DFT results

When MoRh5Pt6 [Immm, no. 71] is calculated with DFT (r2SCAN), the formation energy per atom is -0.1 eV per atom. When Sc3MgAl2 [P4/mmm] is calculated with DFT (r2SCAN), the formation energy per atom is -0.3 eV per atom. When BaCu [R-3m, no. 166] is calculated with r2SCAN+rVV10, the formation energy per atom is 0.0 eV per atom. We ran r2SCAN+rVV10 on C16H13N3S2 [P2_1, no. 4] and found that its formation energy per atom is 0.0 eV per atom. When AgBi2TeS3 [R-3m] is calculated with r2SCAN+rVV10, the formation energy per atom is -0.2 eV per atom. We ran DFT (r2SCAN) on Y4N2Te2Se [C2/m] and found that its formation energy per atom is -1.9 eV per atom. We ran DFT (r2SCAN) on ThNi2Si2 [I4/mmm, no. 139] and found that its formation energy per atom is -0.9 eV per atom. When Zr3SiSe3 [I4_132, no. 214] is calculated with DFT (r2SCAN), the formation energy per atom is -1.4 eV per atom. We ran r2SCAN+rVV10 on BaCa2BiAs [P4mm] and found that its formation energy per atom is -1.2 eV per atom. We ran DFT (r2SCAN) on Ta6NbW3 [P2_1/m, no. 11] and found that its formation energy per atom is -0.1 eV per atom. In the lab, Co (Fm-3m) shows a formation enthalpy of 0.11 kcal/mol (face-centered cubic, 298 K, relative to hexagonal Co). When fcc cobalt is calculated with DFT (r2SCAN), the formation energy per atom is 0.0 eV per atom. When SrBiAs [Cmcm] is calculated with r2SCAN+rVV10, the formation energy per atom is -0.8 eV per atom.